- Pb2MnBr6 (C2/m): r2SCAN+U+rVV10 electron mass within layers 0.53 m_e, electron density of states mass 0.82 m_e, effective density of conduction states at 300 K 1.8e+19 per cm³, distance to the next conduction band of its spin 0.31 eV, hole mass 5.0 m_e, hole mass within layers 3.9 m_e
- La6PdAu (I4/mmm): r²SCAN nearest neighbours (La–Au) 3.21 Å, nearest neighbours (La–Pd) 3.21 Å, nearest neighbours (La–La) 3.38 Å
- Be2Am2GeO7 (P-421m): r2SCAN shifted to the HSE06 gap onset of direct absorption at 1 per μm 3.18 eV, calculated onset above band gap 0.02 eV, onset of direct absorption at 10 per μm 3.24 eV, direct absorption at 589 nm 0.00 per μm, efficiency of an ideal solar cell 0.5 μm thick by direct absorption 3.0 %
- K2Y2SnS6 (C2/m): r2SCAN+rVV10 field gradient Vzz (K) -1.95 ×10²¹ V/m², field gradient's asymmetry (K) 0.10, quadrupole coupling size (K) 2.85 MHz, highest NQR line (K) 1.43 MHz, field gradient Vzz (Y) 2.58 ×10²¹ V/m², field gradient's asymmetry (Y) 0.03
- BaCaLa2 (P4mm): r²SCAN formation energy 0.1 eV/atom
- Zr2PbC MAX phase: r²SCAN wavelength (dip in reflectance) 700 nm, reflectance (dip in reflectance) 48 %
- CaCoF4 (I4/mcm): HSE06 calculated band gap 5.3 eV
- ZrNi4Rh (F-43m): r²SCAN wavelength (dip in reflectance) 420 nm, reflectance (dip in reflectance) 49 %